Calculated properties

Crystal, Space group, System, Theory, Remark, Result
interstitial H near the interface of orthorhombic HfO2(100) on amorphous SiO2, -, "4.0 Å into the orthorhombic HfO2 from interface 2, bonded to 1 O at charge +1, bonded to 3 Hf at charge -1", HSE06, "one site in one model; the H stays a proton, with its electrons on the stack's own atoms; this method missed its lab check", "isotropic Hf-177 hyperfine coupling constant of the atom with the largest spin density, charge state 0 35.3 MHz"
"H_i near the SiO2/Al0.25Ga0.75N interface, both polar faces of Al0.25Ga0.75N", -, "1.0 Å into amorphous SiO2 from interface 1 (metal-polar Al0.25Ga0.75N(0001)/SiO2), bonded to 1 O at charge +1 and to 1 Ga at charge -1", HSE06, "one site in one model; a metastable level; the H stays a proton, with its electrons on the stack's own atoms; this method missed its lab check", 0/-1 trap level above the valence band edge of amorphous SiO2 3.10 eV; depth of the (0/-1) defect level below the conduction band edge of amorphous SiO2 4.38 eV
Ga-Zn-O in the amorphous phase (Ga:Zn at. ratio 1:2), -, "O atom (bonded to 2 Ga and 1 Zn; 2.87 Å from the defect) at an O vacancy holding one H (charge -1; as H on metal; the missing O was bonded to 1 Ga and 3 Zn; nearest metals Ga at 1.8 Å, Zn at 2.1 Å, Zn at 2.2 Å, Zn at 2.8 Å and Zn at 3.2 Å)", HSE06 on r2SCAN geometries, "such values missed their lab check; a learned potential made the glass; metals trap two of the electrons, and in HSE06 such forms are almost never as stable as charge +1", ¹⁷O NMR quadrupolar coupling parameter C_Q -4.35 MHz
"freestanding (101)-oriented Hf0.5Zr0.5O2 thin film 8 cation layers thick, cut from the ferroelectric orthorhombic Pca2_1 phase", -, "polar along c, Hf and Zr alternating plane by plane, strained biaxially to +1.5%, 1 OH⁻ at the positive end and 1 H⁺ at the negative end of the polarization, per 38 Å² cell", PBEsol on r2SCAN+rVV10 geometries, not checked against measurements; the bare film is only metastable, "ΔE per surface charge pair added by H2O uptake, vs. the bare slab (negative if favorable) -2.583 eV"
gaseous Si(CH2Ph)F3, -, name: (benzyl)trifluorosilane, G0W0@ωB97X-D3(BJ)//ωB97X-D3(BJ), -, "binding energy of occupied level 13, counted from the highest, with levels of like energy grouped 16.6 eV; binding energy of occupied level 14, counted from the highest, with levels of like energy grouped 17.2 eV; binding energy of occupied level 15, counted from the highest, with levels of like energy grouped 17.6 eV; binding energy of occupied level 16, counted from the highest, with levels of like energy grouped 17.9 eV; binding energy of occupied level 17, counted from the highest, with levels of like energy grouped 18.1 eV; binding energy of occupied level 18, counted from the highest, with levels of like energy grouped 19.7 eV"
amorphous La2Si2O7, -, "reaction La-O + H2 → La-H + H-O of one molecule with one La-O bond, at one 2.36 Å bond picked for a low transition state and for a low product, with the attacked La bonded to 7 O, and the leaving O to 3 La at angles of 109° and 110° to the bond", transition-state theory on r2SCAN+rVV10, not checked against measurements; a learned potential made the glass; may be several orders of magnitude too high; the search is unsure in glasses with a metal; the attacked bond doesn't fully break; no tunnelling or back reaction, "log10 of the reaction rate per bond in s⁻¹ at 25 °C, in equilibrium with the gas at 1 bar 0.7"
"aqueous conversion of [Bi(C3H4N2)2(H2O)6]³⁺ (distorted dodecahedral, singlet, ligand bound by 2 ring N, protonated at ring N ×2) to [Bi(C3H4N2)2(H2O)4]³⁺ (octahedral, singlet, ligand bound by 2 ring N, protonated at ring N ×2)", -, "balanced by liquid water; ligand, in any protonation state: pyrazole", PBE0-D3(BJ)/SMD//B3LYP-D4 with no outer waters, not checked against measurements, Gibbs energy change under standard-state conditions at 25 °C -3.7 kJ mol⁻¹
α-quartz silica, P3221, "phosphorus–carbon complex (P_Si–C_O), net spin moment: 2 μB for charge +1, 1 μB for charge 0", HSE06 + one-dimensional multiphonon theory, "such values missed their lab check badly, and real capture can be far faster", "direct NMP hole capture cross section, 300 K, charge state 0 1.1e-20 cm²; direct NMP hole capture cross section, 150 K, charge state 0 5.4e-21 cm²; direct NMP hole capture cross section, 450 K, charge state 0 3.4e-20 cm²; direct multiphonon rate coefficient for hole capture at T = 300 K into the defect with initial charge q = 0 6e-14 cm³/s; Ea of the hole-capture cross-section σp(T) around 300 K (initial charge state q = 0) 0.05 eV"
"SiF3CH3* on NiSi(010) (Ni/Si termination, cell with b < a < c)", -, -, optB88-vdW//rev-vdW-DF2, the same calculation in rev-vdW-DF2 missed its lab check, "E_ads (negative if bound) -0.36 eV; formation energy (gas-phase reference states: CH4, SiH4, HF, H2) -4.38 eV"
rutile (titanium dioxide), -, "manganese replacing titanium (Mn_Ti), charge +1, spin 2, about C1 symmetry, nucleus: Ti with 6 O at 1.81 to 2.19 Å, 3.82 Å from the atom with the most spin, mean of 2 alike", PBEsol on HSE06 geometries, "not checked against measurements; a lower, rearranged state exists; the sign means little, as η is near 1", CQ(⁴⁷Ti) 17.2 MHz
Al(N(CH3)2)3I(a) → Al(N(CH3)2)3(a) + I(a) on Al/Cu-terminated η2-CuAl(001) in the b < c < a setting, -, -, optB88-vdW//rev-vdW-DF2, this method puts whole depositions too far uphill, ΔE_rxn (species adsorbed separately) -0.04 eV
polar orthorhombic (Pca21) ZrO2 with La on 6.25% of the cation sites and W on 3.12% of the cation sites, -, "stress-free, one quasi-random Zr29La2WO64 cell, uniform polarization reversal through the tetragonal structure", r2SCAN+rVV10, -, transition-state volume per cation 34.84 Å^3; computed band gap (at the transition state) 3.33 eV
Si4O5N2 in the amorphous state, -, "reaction Si-O + HBr → Si-Br + H-O of one molecule with one Si-O bond, transition state for one representative 1.64 Å bond, attacked Si coordinated to 3 O and 1 N, leaving O coordinated to 2 Si at 117° to that bond", r2SCAN+rVV10, a learned potential made the glass, Si···O separation of the attacked centre and the leaving atom 1.81 Å; distance from the molecule-derived Br to the attacked Si site 2.84 Å; distance of the transferred hydrogen atom from the molecule's bromine atom 1.78 Å; d(O_leaving–H_transferred) 1.07 Å
4H-silicon carbide, -, "silicon–oxygen complex (Si_C–O_C), 4H polytype, charge +1, spin 1/2, on the hexagonal site of C and the quasi-cubic site of C, about Cs symmetry, nucleus: Si with 3 C at 1.87 Å, with the most spin", PBEsol on HSE06 geometries, this charge is never the stable one, spin-up minus spin-down electron count in the atom's Voronoi cell 0.400 electrons
tin adatom on iridium (111), -, no reaction with the surface, RPBE, the same calculation in r2SCAN+rVV10 missed its lab check, "atomic binding energy to the surface, referenced to the atom in vacuum (positive if bound) 4.08 eV"
hydroxyl-terminated wurtzite ZnO(0001) with bridging OH at a surface density of 5.6 nm⁻², -, "surface Zn atom (bonded to 3 O, and to I of the adsorbate; 1.2 Å below the adsorbate-free surface's top heavy atom; one of 2 alike) beside reacted SiH2I2 (split into SiH2 (on O) and 2 × I (on Zn)), surface coverage 0.92 nm⁻²", HSE06 ΔSCF on r2SCAN+rVV10 geometries, "its lab check passed, but had no case like this; the slab has an unscreened polarization field; the slab's own field lowers the top's lines by roughly 0.2 eV against the substrate's; its calibration, in a metal, may not carry over; other products may be lower", binding energy Eb of the zinc 2p3/2 level with respect to the vacuum level of the surface without adsorbates (calibrated to one measured line) 1024.41 eV